DFT results

crystal; symmetry; case; method; remark; workfunction [eV]
Pd2TeSe2S; P2_1; (1 0 0) surface plane, 18.3 Å thick; DFT (PBEsol); -; 4.43
Ge2SeTe; -; Br substituting for Se in a sheet, under +0.75% of biaxial strain in its plane, 25% Br; DFT (r2SCAN); doubtful; 3.43
Nb5WMo4; P4/mmm; (1 0 1) surface plane, 6.3 Å thick; hybrid DFT (HSE06); -; 3.66
Mg2InN; -; (11-20) film, approximately 8 Å thick, indexed in the ordered unit cell, with Sc on the outermost In sites; hybrid DFT (HSE06); -; 3.61
LuNi; -; (010) film, around 8 angstroms thick, outermost lutetium swapped out for scandium; PBEsol+SOC; -; 3.80
VCoSi; P6_3mc; (11-20) surface plane, 5.8 Å thick; DFT (PBEsol); -; 4.95
Pd2Au4In3; -; (001) film, approximately 8 Å thick, indexed in the ordered unit cell, with Ag on the outermost In sites; DFT (PBEsol); -; 4.79
Ca2W2N5; C2/m; (0 0 1) surface plane, 17.1 Å thick; r2SCAN+D3(BJ); -; 2.78